{"compound": "BiGaO2(CO3)", "space_group": "Pnma", "method": "r2SCAN+rVV10", "ρ_calc [g/cm3]": 5.92, "E_hull (compound itself excluded from the hull) [meV atom⁻¹]": 119, "energy of cohesion [eV atom⁻¹]": 5.01}
{"compound": "Tl3Co(OH)12", "space_group": "R-3", "method": "r2SCAN+rVV10", "ρ_calc [g/cm3]": 5.86, "E_hull (compound itself excluded from the hull) [meV atom⁻¹]": 15, "energy of cohesion [eV atom⁻¹]": 3.68}
{"compound": "Fe8C", "space_group": "I4/mmm", "method": "r²SCAN", "max. atomic moment [μ_B]": 3.02, "net magnetization [T]": 2.34, "Fermi-level spin polarization magnitude [%]": 17, "energy gain of the FM state over the most stable alternative spin configuration [meV per magnetic atom]": 238.9}
{"compound": "Zr2P", "space_group": "Pnma", "method": "the learned potential PET-MAD, at its own relaxed structure and not DFT's", "equilibrium volume predicted by a machine-learned interatomic potential [Å³/atom]": 18.78, "E_f (MLIP energies, MLIP-relaxed geometries) [eV atom⁻¹]": -1.211, "formation energy with respect to competing phases, with relaxations and energies from the same ML interatomic potential [meV atom⁻¹]": 11}
{"compound": "Sn2VO4F", "space_group": "P21/c", "method": "r2SCAN+rVV10", "formation energy from the elements [eV atom⁻¹]": -2.19}
{"compound": "Mn2FeB4", "space_group": "Pmmm", "method": "r²SCAN", "max. atomic moment [μ_B]": 2.43, "net magnetization [T]": 1.38, "Fermi-level spin polarization magnitude [%]": 26, "energy gain of the FM state over the most stable alternative spin configuration [meV per magnetic atom]": 20}
{"compound": "InNbF8", "space_group": "P1", "method": "r2SCAN+rVV10", "volume per atom [Å³/atom]": 14.6}
{"compound": "(CH3Cl)2(Cl2)", "space_group": "P21/c", "method": "rev-vdW-DF2", "magnetic moment per atom [μ_B/atom]": 0.00}
{"compound": "AcN", "space_group": "Fm-3m", "method": "r²SCAN", "formation energy from the elements [eV atom⁻¹]": -1.29}
{"compound": "ScInSe3", "space_group": "Fddd", "method": "r2SCAN+rVV10", "volume per atom [Å³/atom]": 25.1}
{"compound": "Li3Fe2O5", "space_group": "Cm", "method": "r2SCAN+U", "volume per atom [Å³/atom]": 8.6}
{"compound": "Si2Te3", "space_group": "C2/c", "system": "scheme: MBD, parts: chains", "method": "the tool for HSE06 with many-body dispersion", "interchain binding energy (HSE06, no dispersion correction) [meV/Å]": -10}
{"compound": "MgMn2Rh2P4", "space_group": "P21/m", "method": "r2SCAN+rVV10", "formation energy from the elements [eV atom⁻¹]": -0.57}
{"compound": "MnInGaAlO6", "space_group": "P31m", "method": "r2SCAN, by a search for non-collinear orders", "net magnetic moment (non-collinear calculation) [μB per formula unit]": 0.00}
{"compound": "KTcO(AsO4)", "space_group": "Pna21", "method": "HSE06", "computed Eg [eV]": 2.59}
{"compound": "Co6Si2B", "space_group": "P-62m", "method": "r²SCAN", "magnetic moment per atom [μ_B/atom]": 0.00}